First-principles data

Crystal & Space group & Functional & Density of states within about 0.2 eV of the Fermi level [states/eV per atom] \\
\hline
ZrPt$_{2}$Se$_{3}$Te$_{3}$ & P3m1 & rev-vdW-DF2 & 0.252 \\